{"formula": "Fe2P-type Pt2Ge", "sg": "P-62m", "case": "compare: structure", "xc": "DFT-LDA", "theoretical band gap in LDA [eV]": 0.00}